Co3PdNi4 (space group C2/m), +2% biaxial strain in the (100) plane; r2SCAN; density of states within about 0.2 eV of the Fermi energy: 0.949 states/eV per atom; spin polarization P close to the Fermi level: -71.78 %; highest spin moment of any atom: 1.957 Bohr magnetons
delafossite PdCoO2 (space group R-3m), +3% shear strain between [1-100] and [0001]; optB86b-vdW; density of states within about 0.2 eV of the Fermi energy: 0.169 states/eV per atom; Fermi velocity averaged over the Fermi surface: 5.081 10⁵ m/s
Mn2CuGa (space group P4/mmm); PBEsol; density of states within about 0.2 eV of the Fermi energy: 0.854 states/eV per atom; Fermi velocity averaged over the Fermi surface: 2.844 10⁵ m/s; spin polarization P close to the Fermi level: -34.29 %; highest spin moment of any atom: 2.710 Bohr magnetons
Cu3Ga (space group Fm-3m); WC; density of states within about 0.2 eV of the Fermi energy: 0.267 states/eV per atom; Fermi velocity averaged over the Fermi surface: 11.82 10⁵ m/s
PtAuO2 (space group P2/m), -1% uniaxial strain along [001]; PBEsol; density of states within about 0.2 eV of the Fermi energy: 0.399 states/eV per atom; ΔE vs. the undeformed cell: 0.695 meV per atom; uniaxial stress (+ tensile, − compressive): -1.348 GPa
AsSb2S4 (space group R-3m); TM; density of states within about 0.2 eV of the Fermi energy: 0.348 states/eV per atom
MgHf3N4 (space group I4/mmm), +1.5% uniaxial strain along [001]; PBEsol; density of states within about 0.2 eV of the Fermi energy: 0.195 states/eV per atom; ΔE vs. the undeformed cell: 3.585 meV per atom; uniaxial stress (+ tensile, − compressive): 6.847 GPa
Ge5SiC4 (space group Cm); r2SCAN; density of states within about 0.2 eV of the Fermi energy: 0.185 states/eV per atom
HfTi2Ta2N5 (space group R-3m); AM05+SOC (remark: doubtful); density of states within about 0.2 eV of the Fermi energy: 0.376 states/eV per atom
Ag2Al3 (space group I4/mmm), on the lattice of Ru2Al3; AM05; density of states within about 0.2 eV of the Fermi energy: 0.403 states/eV per atom
MnFePd3Ni3 (space group C2/m); PBEsol; density of states within about 0.2 eV of the Fermi energy: 0.716 states/eV per atom; spin polarization P close to the Fermi level: -46.43 %; Voigt–Reuss–Hill shear modulus: 93.98 GPa; Young's modulus (Voigt–Reuss–Hill average): 243.6 GPa; highest spin moment of any atom: 3.578 Bohr magnetons; ν_VRH: 0.296
Mg2IrZnO6 (space group R3); r2SCAN; density of states within about 0.2 eV of the Fermi energy: 0.717 states/eV per atom
NbTiMoS6 (space group P3m1); rev-vdW-DF2; density of states within about 0.2 eV of the Fermi energy: 0.472 states/eV per atom
Ti5W4 (space group I4/mmm); PBEsol; density of states within about 0.2 eV of the Fermi energy: 1.429 states/eV per atom
BaCuZn2 (space group Cmcm); HSE06; density of states within about 0.2 eV of the Fermi energy: 0.323 states/eV per atom
Sc2PdZn (space group Fm-3m); rev-vdW-DF2; density of states within about 0.2 eV of the Fermi energy: 0.650 states/eV per atom; Fermi velocity averaged over the Fermi surface: 4.446 10⁵ m/s; Voigt–Reuss–Hill shear modulus: 39.59 GPa; Young's modulus (Voigt–Reuss–Hill average): 104.7 GPa; elastic stiffness c11: 136.3 GPa; elastic stiffness c12: 78.83 GPa
CrNi6Bi (space group P4/mmm); WC; density of states within about 0.2 eV of the Fermi energy: 1.099 states/eV per atom; spin polarization P close to the Fermi level: 52.87 %; highest spin moment of any atom: 2.267 Bohr magnetons
U3Si2C2 (space group I4/mmm); optB88-vdW; density of states within about 0.2 eV of the Fermi energy: 1.520 states/eV per atom; spin polarization P close to the Fermi level: 55.50 %; highest spin moment of any atom: 1.501 Bohr magnetons
Mn3FeNi4 (space group P4/mmm); TASK; density of states within about 0.2 eV of the Fermi energy: 0.481 states/eV per atom; spin polarization P close to the Fermi level: -45.83 %; highest spin moment of any atom: 3.862 Bohr magnetons
LaCoO3 (space group Imma), at 3 GPa; WC; density of states within about 0.2 eV of the Fermi energy: 0.735 states/eV per atom; spin polarization P close to the Fermi level: -66.60 %; highest spin moment of any atom: 1.036 Bohr magnetons
La4CuAg2In (space group R-3m); BEEF-vdW; density of states within about 0.2 eV of the Fermi energy: 1.115 states/eV per atom
zinc-blende CaAs; PBEsol; density of states within about 0.2 eV of the Fermi energy: 3.720 states/eV per atom; Fermi velocity averaged over the Fermi surface: 0.740 10⁵ m/s; ΔE (vs. P-62m phase): 906.4 meV per atom
MnCoNi4 (space group Pmmm); PBEsol+SOC; density of states within about 0.2 eV of the Fermi energy: 1.355 states/eV per atom; highest spin moment of any atom: 2.286 Bohr magnetons; magnitude of the largest atomic orbital magnetic moment: 0.057 Bohr magnetons
ZrCo3 (space group Pm-3m), on the lattice of ZrIr3; AM05; density of states within about 0.2 eV of the Fermi energy: 1.417 states/eV per atom; Fermi velocity averaged over the Fermi surface: 2.031 10⁵ m/s; spin polarization P close to the Fermi level: -91.99 %; highest spin moment of any atom: 1.102 Bohr magnetons
Ti2NbSb (space group Ama2), -2.25% biaxial strain in the (001) plane; WC; density of states within about 0.2 eV of the Fermi energy: 1.256 states/eV per atom
MgAu2Ga (space group Fm-3m); WC; density of states within about 0.2 eV of the Fermi energy: 0.281 states/eV per atom; Fermi velocity averaged over the Fermi surface: 11.08 10⁵ m/s; elastic stiffness c11: 107.0 GPa; elastic stiffness c12: 101.8 GPa
AmOCl (space group P4/nmm); mBEEF (remark: doubtful); density of states within about 0.2 eV of the Fermi energy: 1.494 states/eV per atom; spin polarization P close to the Fermi level: 100 %
VNb5Sn2 (space group P-4m2); PBEsol (remark: doubtful: the cells may differ in a second way, such as a distortion that only some of them made, so their differences needn't come from the stated change); density of states within about 0.2 eV of the Fermi energy: 1.478 states/eV per atom
Rh (space group R-3m); WC; density of states within about 0.2 eV of the Fermi energy: 1.546 states/eV per atom; Fermi velocity averaged over the Fermi surface: 3.974 10⁵ m/s
YNi3B2 (space group P6/mmm), on the lattice of YRh3B2; vdW-DF2; density of states within about 0.2 eV of the Fermi energy: 0.793 states/eV per atom; highest spin moment of any atom: 0.001 Bohr magnetons
NbC (space group P-6m2); OFR2; density of states within about 0.2 eV of the Fermi energy: 0.832 states/eV per atom; Fermi velocity averaged over the Fermi surface: 3.596 10⁵ m/s; total energy with respect to the NaCl-type structure: 414.0 meV per atom
La2TiZnSb2O2 (space group P-4m2); vdW-DF-cx; density of states within about 0.2 eV of the Fermi energy: 0.611 states/eV per atom